{"compound": "reaction of HO₂⁻ with SiH(OH)-Si in aqueous solution (Si-Si bond oxidation, (100)-like edge of a Si10 cage cluster capped with H)", "system": "3 further explicit waters, etchant at 1 mol/L, multistep oxidation", "method": "ωB97M-V/SMD//B3LYP-D4", "remark": "this method missed its lab check", "relative electronic energy of the pre-reactive complex (separated reactants set to zero) [kJ mol⁻¹]": -78.6, "Eel(TS1, Si-O formation) − Eel(separated reactants) [kJ mol⁻¹]": -42.2, "electronic energy of INT (adduct) relative to infinitely separated reactants [kJ mol⁻¹]": -71.9, "electronic energy of the second transition state relative to the separated reactants (Si-O forms, Si-Si breaks, O-O breaks and H transfer) [kJ/mol]": -54.5, "ΔE_elec of the product complex vs. separated reactants [kJ mol⁻¹]": -579.1}
{"compound": "aqueous reaction between the NH₂O⁻ anion and Si(OH)₃-CH₂SiH₃ (a cluster analogue of SiC or SiCO) that breaks the Si–C linkage", "system": "3 further explicit waters, etchant at 1 mol/L, associative path", "method": "ωB97M-V/SMD//B3LYP-D4", "remark": "this method missed its lab check", "relative electronic energy of the pre-reactive complex (separated reactants set to zero) [kJ mol⁻¹]": -88.8, "Eel(TS1, Si-O formation) − Eel(separated reactants) [kJ mol⁻¹]": -45.5, "electronic energy of INT (adduct) relative to infinitely separated reactants [kJ mol⁻¹]": -61.5, "electronic energy of TS2 (Si-C bond cleavage and H transfer) relative to the separated reactants [kJ mol⁻¹]": 33.8, "ΔE_elec of the product complex vs. separated reactants [kJ mol⁻¹]": -153.2}
{"compound": "the aqueous cleavage of the Ge-O bond of Ge(OGeH3)(OH)2-OGeH3 (a cluster model of GeO2) by HF", "system": "3 further explicit waters, etchant at 1 mol/L, associative path", "method": "ωB97M-V/SMD//B3LYP-D4", "remark": "this method missed its lab check", "relative electronic energy of the pre-reactive complex (separated reactants set to zero) [kJ mol⁻¹]": -41.1, "electronic energy of the first transition state (Ge–F bond formation with 2 hydrogen transfers) with respect to the isolated reactants [kJ mol⁻¹]": -24.9, "electronic energy of adduct IM1 with respect to the separated reactants [kJ mol⁻¹]": -47.4, "relative electronic energy of TS2 (H transfer, separated reactants as zero) [kJ mol⁻¹]": -42.1, "ΔE_elec of INT2 (adduct) vs. separated reactants [kJ mol⁻¹]": -61.5, "electronic energy of TS3 (Ge-O bond cleavage) relative to the separated reactants [kJ mol⁻¹]": -38.8}
{"compound": "Si–O bond cleavage in the silicon oxynitride cluster model Si(NH₂)(OH)₂-OSiH₃ by OH⁻ in aqueous solution", "system": "3 further explicit waters, etchant at 1 mol/L, associative path", "method": "ωB97M-V/SMD//B3LYP-D4", "remark": "this method missed its lab check", "relative electronic energy of the pre-reactive complex (separated reactants set to zero) [kJ mol⁻¹]": -87.4, "ΔEel(separated reactants → TS1, Si–O formation + H transfer) [kJ mol⁻¹]": -33.5, "electronic energy of INT (adduct) relative to infinitely separated reactants [kJ mol⁻¹]": -82.3, "electronic energy of the second transition state (Si–O bond breaking) with respect to the isolated reactants [kJ mol⁻¹]": -53.5, "ΔE_elec of the product complex vs. separated reactants [kJ mol⁻¹]": -90.1}
{"compound": "Si-O bond cleavage in SiF₃-OB(OH)₂ (a borosilicate glass cluster model) by HF with H₃O⁺ in aqueous solution", "system": "3 further explicit waters, etchant at 1 mol/L, its parts already together, associative path", "method": "ωB97M-V/SMD//B3LYP-D4", "remark": "this method missed its lab check", "relative electronic energy of the pre-reactive complex (separated reactants set to zero) [kJ mol⁻¹]": -32.5, "ΔEel(separated reactants → TS1, Si–F formation + H transfer) [kJ mol⁻¹]": -30.3, "electronic energy of adduct IM1 with respect to the separated reactants [kJ mol⁻¹]": -58.5, "ΔE_elec of INT2 (adduct) vs. separated reactants [kJ mol⁻¹]": -76.4, "electronic energy of TS3 (Si-O bond cleavage) relative to the separated reactants [kJ mol⁻¹]": -57.9, "ΔE_elec of the product complex vs. separated reactants [kJ mol⁻¹]": -68.2}
{"compound": "HF attack on a Si(CH₃)(OH)₂-NHSiH₃ cluster representing SiCN with Si–N bond rupture in aqueous medium", "system": "3 further explicit waters, etchant at 1 mol/L, associative path", "method": "ωB97M-V/SMD//B3LYP-D4", "remark": "this method missed its lab check", "relative electronic energy of the pre-reactive complex (separated reactants set to zero) [kJ mol⁻¹]": -38.8, "Eel(TS1, Si-F formation) − Eel(separated reactants) [kJ mol⁻¹]": -14.6, "electronic energy of INT (adduct) relative to infinitely separated reactants [kJ mol⁻¹]": -71.6, "electronic energy of the second transition state (Si–N bond breaking) with respect to the isolated reactants [kJ mol⁻¹]": -62.7, "ΔE_elec of the product complex vs. separated reactants [kJ mol⁻¹]": -93.2}
{"compound": "the aqueous cleavage of the Ge-Cl bond of Ge(OH)3-Cl by water", "system": "3 further explicit waters, in pure water, associative path", "method": "ωB97M-V/SMD//B3LYP-D4", "remark": "this method missed its lab check", "relative electronic energy of the pre-reactive complex (separated reactants set to zero) [kJ mol⁻¹]": -43.8, "Eel(TS1, Ge-O formation) − Eel(separated reactants) [kJ mol⁻¹]": -29.1, "electronic energy of adduct IM1 with respect to the separated reactants [kJ mol⁻¹]": -44.5, "relative electronic energy of TS2 (H transfer, separated reactants as zero) [kJ mol⁻¹]": -36.4, "ΔE_elec of INT2 (adduct) vs. separated reactants [kJ mol⁻¹]": -37.9, "electronic energy of TS3 (Ge-Cl bond cleavage) relative to the separated reactants [kJ mol⁻¹]": -33.5}
{"compound": "aqueous-phase scission of the yttrium–oxygen bond in YCl₂(H₂O)-OY(OH)₂(H₂O) (a molecular model for Y₂O₃) by the F⁻ ion", "system": "3 further explicit waters, etchant at 1 mol/L, a path on which the metal first binds the new group", "method": "ωB97M-V/SMD//B3LYP-D4", "remark": "this method missed its lab check; includes the metal's uptake of water; the metal may hold too few waters; forms with a further bridge, which can be much lower, were left out", "relative electronic energy of the pre-reactive complex (separated reactants set to zero) [kJ mol⁻¹]": -178.8, "Eel(TS1, Y-F formation) − Eel(separated reactants) [kJ mol⁻¹]": -158.7, "electronic energy ΔE of the intact-bond intermediate with a new non-aqua ligand on the metal, measured from the isolated reactants [kJ mol⁻¹]": -194.8, "electronic energy of the second transition state (Y–O bond breaking) with respect to the isolated reactants [kJ mol⁻¹]": -133.9, "ΔE_elec of the product complex vs. separated reactants [kJ mol⁻¹]": -145.2}
{"compound": "Ge–Si hydrolysis (cluster: GeH(SiH₃)F-SiH₃, model for: SiGe, reagent and solvent: water)", "system": "3 further explicit waters, in pure water, associative path", "method": "ωB97M-V/SMD//B3LYP-D4", "remark": "this method missed its lab check", "relative electronic energy of the pre-reactive complex (separated reactants set to zero) [kJ mol⁻¹]": -30.2, "electronic energy of adduct IM1 with respect to the separated reactants [kJ mol⁻¹]": -31.3, "electronic energy of TS2 (Ge-Si bond cleavage and H transfer) relative to the separated reactants [kJ mol⁻¹]": 129.7, "relative electronic energy of the second intermediate (bond cleaved, new group at the center, separated reactants set to zero) [kJ mol⁻¹]": 119.8, "ΔE‡ of TS3 for 2 H transfers, measured from the separated reactants [kJ mol⁻¹]": 130.9, "ΔE_elec of the product complex vs. separated reactants [kJ mol⁻¹]": -39.2}
{"compound": "silicon–hydrogen bond cleavage by the HF₂⁻ ion in water for silicon modeled as a SiH₂(SiH₃)-H cluster", "system": "3 further explicit waters, etchant at 1 mol/L, associative path", "method": "ωB97M-V/SMD//B3LYP-D4", "remark": "this method missed its lab check", "relative electronic energy of the pre-reactive complex (separated reactants set to zero) [kJ mol⁻¹]": -15.7, "electronic energy of the first transition state (Si–F bond formation with 2 hydrogen transfers) with respect to the isolated reactants [kJ mol⁻¹]": 15.6, "electronic energy of INT (adduct) relative to infinitely separated reactants [kJ mol⁻¹]": 11.0, "second-transition-state electronic energy ΔE measured from the isolated reactants (Si–H bond scission accompanied by H transfer) [kJ mol⁻¹]": 24.9, "ΔE_elec of the product complex vs. separated reactants [kJ mol⁻¹]": -91.0}
{"compound": "aqueous oxidation of the Ge-H bond of GeH(GeH3)2-H (a cluster model of germanium) by H2O2 with H3O⁺", "system": "3 further explicit waters, etchant at 1 mol/L, its parts already together, one-step oxidation", "method": "ωB97M-V/SMD//B3LYP-D4", "remark": "this method missed its lab check", "relative electronic energy of the pre-reactive complex (separated reactants set to zero) [kJ mol⁻¹]": -26.2, "electronic energy of the transition state relative to the separated reactants (Ge-O forms, H-O forms, Ge-H breaks, O-O breaks and H transfer) [kJ/mol]": 79.5, "ΔE_elec of the product complex vs. separated reactants [kJ mol⁻¹]": -413.0}
{"compound": "Si–N bond cleavage in the silicon oxynitride cluster model Si(OSiH₃)₃-NHSiH₃ by OH⁻ in aqueous solution", "system": "3 further explicit waters, etchant at 1 mol/L, associative path", "method": "ωB97M-V/SMD//B3LYP-D4", "remark": "this method missed its lab check", "relative electronic energy of the pre-reactive complex (separated reactants set to zero) [kJ mol⁻¹]": -35.0, "Eel(TS1, Si-O formation) − Eel(separated reactants) [kJ mol⁻¹]": -41.4, "electronic energy of adduct IM1 with respect to the separated reactants [kJ mol⁻¹]": -97.8, "relative electronic energy of TS2 (H transfer, separated reactants as zero) [kJ mol⁻¹]": -46.7, "ΔE_elec of INT2 (adduct) vs. separated reactants [kJ mol⁻¹]": -59.8, "electronic energy change from the separated reactants to the third transition state, in which the Si–N bond is cleaved and H is transferred [kJ mol⁻¹]": -53.1}
{"compound": "aqueous oxidation of the Si-Si bond of Si(SiH3)(OH)2-SiH3 (a cluster model of silicon) by H2O2 with F⁻", "system": "3 further explicit waters, etchant at 1 mol/L, its parts already together, multistep oxidation", "method": "ωB97M-V/SMD//B3LYP-D4", "remark": "this method missed its lab check", "relative electronic energy of the pre-reactive complex (separated reactants set to zero) [kJ mol⁻¹]": -51.1, "ΔEel(separated reactants → TS1, Si–O formation + H transfer) [kJ mol⁻¹]": -2.7, "electronic energy of INT (adduct) relative to infinitely separated reactants [kJ mol⁻¹]": -7.5, "electronic energy of the second transition state relative to the separated reactants (Si-O forms, Si-Si breaks, O-O breaks and 2 H transfers) [kJ/mol]": 12.5, "ΔE_elec of the product complex vs. separated reactants [kJ mol⁻¹]": -603.9}
{"compound": "aqueous cleavage of the Si-C bond of Si(OH)3-CH2SiH3 (a cluster model of SiC or SiCO) by water (helped by ethylenediamine)", "system": "3 further explicit waters, etchant at 1 mol/L, associative path", "method": "ωB97M-V/SMD//B3LYP-D4", "remark": "this method missed its lab check", "relative electronic energy of the pre-reactive complex (separated reactants set to zero) [kJ mol⁻¹]": -56.4, "ΔEel(separated reactants → TS1, Si–O formation + H transfer) [kJ mol⁻¹]": -2.4, "electronic energy of INT (adduct) relative to infinitely separated reactants [kJ mol⁻¹]": -29.2, "electronic energy of TS2 (Si-C bond cleavage and H transfer) relative to the separated reactants [kJ mol⁻¹]": 51.5, "ΔE_elec of the product complex vs. separated reactants [kJ mol⁻¹]": -134.9}
{"compound": "the aqueous cleavage of the Si-N bond of Si(NH2)2F-NHSiH3 (a cluster model of silicon nitride) by HF with HCl", "system": "3 further explicit waters, etchant at 1 mol/L, its parts already together, associative path", "method": "ωB97M-V/SMD//B3LYP-D4", "remark": "this method missed its lab check", "relative electronic energy of the pre-reactive complex (separated reactants set to zero) [kJ mol⁻¹]": -83.9, "ΔEel(separated reactants → TS1, Si–F formation + H transfer) [kJ mol⁻¹]": -82.2, "electronic energy of adduct IM1 with respect to the separated reactants [kJ mol⁻¹]": -145.4, "relative electronic energy of TS2 (H transfer, separated reactants as zero) [kJ mol⁻¹]": -122.8, "ΔE_elec of INT2 (adduct) vs. separated reactants [kJ mol⁻¹]": -153.1, "ΔEel(TS3, Si–O formation) vs. separated reactants [kJ mol⁻¹]": -139.8}
{"compound": "Ge–Sn bond oxidation in Ge(OH)₃-SnH₃ (GeSn model cluster) by aqueous HO₂⁻", "system": "3 further explicit waters, etchant at 1 mol/L, multistep oxidation", "method": "ωB97M-V/SMD//B3LYP-D4", "remark": "this method missed its lab check", "relative electronic energy of the pre-reactive complex (separated reactants set to zero) [kJ mol⁻¹]": -61.8, "Eel(TS1, Ge-O formation) − Eel(separated reactants) [kJ mol⁻¹]": -48.9, "electronic energy of INT (adduct) relative to infinitely separated reactants [kJ mol⁻¹]": -65.9, "electronic energy of the second transition state relative to the separated reactants (Sn-O forms, Ge-Sn breaks, O-O breaks and 2 H transfers) [kJ/mol]": -4.8, "ΔE_elec of the product complex vs. separated reactants [kJ mol⁻¹]": -424.2}